Simulation summary

[r²SCAN] AuNiO2 [C2/c], lattice fixed to that of AgNiO2: D(E) averaged from about 0.2 eV below to about 0.2 eV above EF = 0.405 states/eV per atom, spin polarization near the Fermi level = 74.26 %, largest on-site spin moment = 1.164 μ_B
[r²SCAN] Mn3C4 [Immm]: magnetic moment per atom = 1.11 μB/atom
[HSE06] Sc6Ru3Pt2 [Immm]: calculated E_gap = 0.00 eV
[MACE-MPA-0+D3(BJ) (machine-learned potential)] GeBiTe3 [R-3]: GH = 16.87 GPa, polycrystalline Young's modulus (Hill) = 43.25 GPa, C11 = 60.98 GPa, C12 = 18.17 GPa, C13 = 21.96 GPa, C33 = 51.37 GPa
[MVS] HfNiGa [P-62m], +3% biaxial strain in the (0001) plane: D(E) averaged from about 0.2 eV below to about 0.2 eV above EF = 0.394 states/eV per atom
[HSE06] La2AgAuO4 [P-1]: cell parameter a = 3.851 angstrom, unit-cell edge length b = 4.440 angstrom, cell parameter along the c axis = 8.578 angstrom, crystal density = 7.331 g/cm³, average nearest-neighbor distance = 2.224 angstrom, shortest O–neighbor distance in the first coordination shell = 2.020 angstrom
[PBEsol] Mg5Ag3 [Cmmm]: average volume per atom = 18.5 Å³ per atom
[r²SCAN] MgAu5Hg2 [I4/mmm]: average volume per atom = 18.6 Å³ per atom